DFT results

CsSnI2Br [P4/mmm], P4/mmm-type ordering
functional: MACE-MPA-0 (machine-learned potential)
V/N: 46.7 Å^3/atom

ordered Hf0.5Zr0.5O2 [I4_1/a]
functional: DFT-PBE
V/N: 11.4 Å^3/atom